Computed values

Zr6O3N (R3, #146) | MACE-MPA-0 (machine-learned potential) | bulk modulus B: 194 GPa
Lu3Ru2Ge3 (Cmcm, #63), (010) surface plane, 10.5 Å thick film | PBEsol | WF: 3.29 eV
NbVCo2Ge2 (Pm, #6), Fe substituting for Co (Fe_Co) (site 1 of 8), site fraction 1/16 | r2SCAN | net μ_spin per cell: 1 μB | largest local spin magnetic moment μ_spin: 1.203 μB
Mg5IrPd4 (P4/mmm, #123), (110) surface plane, 9.0 Å thick film | PBEsol | WF: 4.17 eV
Hf2Ta3VC6 (C2/m, #12) | PET-OMat-S (machine-learned potential) | bulk modulus B: 267 GPa
Ba3Nb4O12 (Im-3m, #229), Sr substituting for Ba (SrBa), site fraction 1/6 | BLYP (remark: doubtful) | near-Fermi-level density of states (DOS, window half-width ≈ 0.4 eV): 0.176 states/eV per atom
In2Al4AsPSb4 (Cm) | PBEsol | mixing enthalpy with respect to P3m1 InAl2PSb2 and P3m1 InAl2AsSb2: -0.395 meV per atom
ScPdIn5 (P4/mmm, #123) | r2SCAN | near-Fermi-level density of states (DOS, window half-width ≈ 0.4 eV): 0.376 states/eV per atom
Ba3MgO (Pm-3m), Zn substituting for Mg, 1 in 8 | LDA | near-Fermi-level density of states (DOS, window half-width ≈ 0.4 eV): 0.882 states/eV per atom
La6P3As2Bi (P-1, #2), neutral interstitial As (As_i), 36-atom simulation cell, with respect to the elemental phases | SevenNet-l3i5+D3(BJ) (machine-learned potential) | ΔEf: 1.17 eV
Ba3CaFe2O9 (P-3m1, #164), In substituting for Fe (InFe), site fraction 1/4 | r2SCAN+rVV10 (remark: doubtful: the moment doesn't fit the electron count, so bands are partly filled on this k-mesh) | net μ_spin per cell: 2.125 μB | largest local spin magnetic moment μ_spin: 2.418 μB
AlB2-type zirconium diboride, (10-11) surface plane, 6.5 Å thick film | optB88-vdW (remark: doubtful: it includes the strain energy of another functional's geometry) | E_surf: 3.01 J/m²
Ti3WRu2, thin (110)-oriented layer, ≈9 Å thick, Ru → Pt substitution at the outermost Ru sites | PBEsol | mean distance to the closest neighbouring atom: 2.625 Å | thickness between the outermost atoms: 6.591 Å | separation between a replacement atom and the closest atom in the rest of the thin film: 2.592 Å
ordered PbSe0.5Te0.5 (Pmn2_1, #31), (100) surface plane, 4.5 Å thick film | WC | CBM depth below vacuum: 3.51 eV
Hf5N4 (I4/m, #87), (100) surface plane, 10.6 Å thick film | r2SCAN | E_surf: 2.27 J/m²
Cr23C6 (Fm-3m) | MS-B86bl | near-Fermi-level density of states (DOS, window half-width ≈ 0.4 eV): 0.783 states/eV per atom